Calculated properties

Crystal; Space group; Theory; Result
Cs2MgSn3Ge; R3m; r2SCAN meta-GGA; "density 4.35 g/cm³; energy above competing phases 91 meV/atom; cohesive energy 2.63 eV/atom"
Br₉Cs₃P₂; R3m, No. 160; r2SCAN+rVV10; "density 4.27 g/cm³; cohesive energy 2.76 eV/atom"
scandium gold oxide Sc₃AuO; Pm-3m, No. 221; DFT (PBE); "density 6.89 g/cm³; cohesive energy 5.31 eV/atom; states at Fermi level 0.80 per eV per atom"
PdF4; Fdd2; r2SCAN meta-GGA; "density 4.84 g/cm³; cohesive energy 2.89 eV/atom"
BrFeI₅Th; P1, No. 1; r2SCAN+U+rVV10; "density 5.50 g/cm³; energy above competing phases 84 meV/atom"
CrWF6; I4/m; r2SCAN+U; "density 4.93 g/cm³; energy above competing phases 24 meV/atom"
Ce₅La₂O₁₀Te₂; I4/mmm, No. 139; DFT (PBE); "density 6.78 g/cm³; energy above competing phases -5 meV/atom; cohesive energy 6.67 eV/atom; states at Fermi level 1.26 per eV per atom"
Na₂O₈PdSe₂; P-1, No. 2; DFT (PBE); "density 3.50 g/cm³; energy above competing phases -4 meV/atom; cohesive energy 3.76 eV/atom"
cesium potassium iron fluoride Cs₅K₂Fe₂F₁₁; I4mm, No. 107; r2SCAN+U; "density 4.30 g/cm³; energy above competing phases 29 meV/atom"
barium vanadium ruthenium arsenide Ba₂V₃RuAs₄; C2/m, No. 12; r2SCAN meta-GGA; "density 6.30 g/cm³; energy above competing phases 30 meV/atom; cohesive energy 4.42 eV/atom; states at Fermi level 0.35 per eV per atom"
manganese titanium nitride MnTiN₂; P2/c, No. 13; r2SCAN meta-GGA; "density 5.42 g/cm³; energy above competing phases 66 meV/atom; cohesive energy 5.57 eV/atom; states at Fermi level 0.06 per eV per atom"
Ge₂Lu₂O₇; C2/m, No. 12; DFT (PBE); "density 6.54 g/cm³; cohesive energy 5.97 eV/atom"